LAK on r2SCAN geometries predicts that a Ga atom (bonded to 4 O at 1.82 to 1.87 Å) (the higher in coupling of 2 such) in Ga2O3 in the amorphous state (quenched sample no. 5, free of defects) (remark: such values missed their lab check; a learned potential made the glass) has a ⁷¹Ga C_Q of 26.0 MHz.
r2SCAN with semicore states predicts that a Ga atom (bonded to 5 O at 1.87 to 2.09 Å) in amorphous 1:4:1 indium-gallium-zinc oxide (quenched sample no. 8, free of defects) (remark: such values missed their lab check; a learned potential made the glass) has a ⁷¹Ga C_Q of -12.6 MHz.
HSE06 on r2SCAN geometries predicts that a Ga atom (bonded to 4 O; 4.00 Å from the defect) at interstitial H (charge -1; as H on metal; nearest metals Ga at 1.5 Å, In at 2.7 Å, Ga at 2.8 Å, Ga at 3.5 Å and Ga at 3.6 Å) in amorphous In-Ga-O with In:Ga = 1:2 (remark: such values missed their lab check; a learned potential made the glass; usually not the lowest form at this charge; includes a lasting rearrangement of the glass; the sign means little, as η is near 1) has a ⁷¹Ga C_Q of -22.3 MHz.
LAK on r2SCAN geometries gives a Ga atom (bonded to 4 O; 3.82 Å from the defect) at interstitial H (charge -1; as a hydroxyl; nearest metals Ga at 2.3 Å, Ga at 2.5 Å, Ga at 2.6 Å, Zn at 2.7 Å and Ga at 2.9 Å) in amorphous Ga-Zn-O with Ga:Zn = 5:1 (remark: such values missed their lab check; a learned potential made the glass; metals trap two of the electrons) a ⁷¹Ga C_Q of -11.3 MHz.
LAK on r2SCAN geometries predicts that a Ga atom (bonded to 5 O; 3.72 Å from the defect) at an O vacancy holding two H (charge +2; as one H on metal and a hydroxyl; the missing O was bonded to 3 Ga; nearest metals Ga at 1.9 Å, Ga at 2.2 Å, Ga at 2.3 Å, In at 3.5 Å and Ga at 3.7 Å) in amorphous In-Ga-O with In:Ga = 1:5 (remark: such values missed their lab check; a learned potential made the glass) has a ⁷¹Ga C_Q of 13.4 MHz.